Calculated properties

Task: estimate the PBE result for ScAu2 (I4/mmm, No. 139).
Answer: net moment 0.00 μB per atom

Task: estimate the r²SCAN result for Li3ScO3 (R-3c, No. 167).
Answer: net moment 0.00 μB per atom